{"compound": "ZnAlNO", "space_group": "Pca2₁", "system": "substitutional C on the N site (C_N), 1 out of 8", "method": "DFT-LDA", "remark": "doubtful", "calculated widest gap near the Fermi level [eV]": 1.380}
{"compound": "Ba₃CaFe₂O₉", "space_group": "P3̄m1", "system": "neutral antisite Ca on the Fe sublattice (Ca_Fe), 30 atoms/cell", "method": "r²SCAN+rVV10", "remark": "doubtful: the moment doesn't fit the electron count, so bands are partly filled on this k-mesh", "calculated widest gap near the Fermi level [eV]": 0.331, "calculated gap between filled and empty levels [eV]": 0.000}